DFT results

| compound | space group | functional | formation energy [eV per atom] |
|---|---|---|---|
| SrYRh4 | F-43m | r²SCAN | -0.51 |
| CdZr(BO3)2 | R32 | r2SCAN+rVV10 | -2.69 |
| RuOs2Ir | P-6m2 | r²SCAN | 0.00 |
| Yb3SbN | Pm-3m | r2SCAN+rVV10 | -1.38 |
| A15 Ta3Ge | Pm-3n | r²SCAN | -0.20 |
| CdBiO2I | P21/m | r2SCAN+D4 | -1.19 |
| Re | R-3m | r²SCAN | 0.01 |
| CaSbS2I | C2/m | r2SCAN+rVV10 | -1.20 |